Simulation summary

At the HSE12s level, TiIrAg₂ [P4/mmm, No. 123] shows a calculated electronic band gap of 0.0 eV.
According to GGA-PBEsol, B₅N₂P₂As [R3m, No. 160] has a cell volume per atom of 10 Å3/atom.